Task: estimate the r2SCAN result for Co4Be3As [Im-3m].
Answer: bulk modulus (K) 226 GPa, elastic shear modulus 143 GPa and modulus of elasticity in tension 354 GPa